Calculated properties

Sn in place of one Mo atom 5.0 Å below the Si-terminated tetragonal MoSi2(112) surface
functional: r2SCAN+rVV10 on rescaled rev-vdW-DF2 geometries
remark: the same calculation in rev-vdW-DF2 missed its lab check on pure metals
substitutional energy of Sn at the Mo site (reference states: crystalline α-Sn and Mo): 5.43 eV